BaAg2GeSeS3 (#1), positive charge carriers (holes) by r2SCAN with spin–orbit coupling (remark: The undoped crystal's own electrons and holes change the coefficient by 10 μV/K or more up to 10¹⁸ per cm³ at 900 K, and the second set's often at heavier doping and lower temperature too. Those values hang on the gap, and on giving electrons and holes the same relaxation time. r2SCAN usually makes a gap too narrow. HSE06 gives these bands a gap of 1.46 eV) => peak thermoelectric power factor per relaxation time at 300 K 2.9 ×10¹⁰ W/(m K² s), peak thermoelectric power factor per relaxation time at 600 K 7.9 ×10¹⁰ W/(m K² s), peak thermoelectric power factor per relaxation time at 900 K 14 ×10¹⁰ W/(m K² s)
ZnTiF6 (#148), free carriers (electrons) by r2SCAN with spin–orbit coupling (remark: The electrons are so heavy that they may hop rather than move in bands, which the calculation assumes) => peak thermoelectric power factor per relaxation time at 300 K 7.2 ×10¹⁰ W/(m K² s), peak thermoelectric power factor per relaxation time at 600 K 4.7 ×10¹⁰ W/(m K² s), peak thermoelectric power factor per relaxation time at 900 K 3.3 ×10¹⁰ W/(m K² s)
SrCaMo2O8 (#119), positive charge carriers (holes) by HSE06 with spin–orbit coupling (remark: The holes are so heavy that they may hop rather than move in bands, which the calculation assumes) => peak thermoelectric power factor per relaxation time at 300 K 23 ×10¹⁰ W/(m K² s), peak thermoelectric power factor per relaxation time at 600 K 36 ×10¹⁰ W/(m K² s), peak thermoelectric power factor per relaxation time at 900 K 39 ×10¹⁰ W/(m K² s)
BaAg2GeSe3S (P1), holes by HSE06 with spin–orbit coupling => peak thermoelectric power factor per relaxation time at 300 K 2.7 ×10¹⁰ W/(m K² s), peak thermoelectric power factor per relaxation time at 600 K 7.3 ×10¹⁰ W/(m K² s), peak thermoelectric power factor per relaxation time at 900 K 13 ×10¹⁰ W/(m K² s)
Zn(IO3)2 (P21), holes by r2SCAN with spin–orbit coupling => peak thermoelectric power factor per relaxation time at 300 K 11 ×10¹⁰ W/(m K² s), peak thermoelectric power factor per relaxation time at 600 K 15 ×10¹⁰ W/(m K² s), peak thermoelectric power factor per relaxation time at 900 K 16 ×10¹⁰ W/(m K² s)
YB2C2 (#127), free carriers (electrons) by HSE06 with spin–orbit coupling => peak thermoelectric power factor per relaxation time at 300 K 1.2 ×10¹⁰ W/(m K² s), peak thermoelectric power factor per relaxation time at 600 K 4.5 ×10¹⁰ W/(m K² s), peak thermoelectric power factor per relaxation time at 900 K 8.5 ×10¹⁰ W/(m K² s)
Zn3O(SO4)2 (#11), positive charge carriers (holes) by HSE06 with spin–orbit coupling => peak thermoelectric power factor per relaxation time at 300 K 6.5 ×10¹⁰ W/(m K² s), peak thermoelectric power factor per relaxation time at 600 K 11 ×10¹⁰ W/(m K² s), peak thermoelectric power factor per relaxation time at 900 K 13 ×10¹⁰ W/(m K² s)
Ag3PS4 (#218), free carriers (electrons) by HSE06 with spin–orbit coupling => peak thermoelectric power factor per relaxation time at 300 K 2.0 ×10¹⁰ W/(m K² s), peak thermoelectric power factor per relaxation time at 600 K 5.4 ×10¹⁰ W/(m K² s), peak thermoelectric power factor per relaxation time at 900 K 13 ×10¹⁰ W/(m K² s)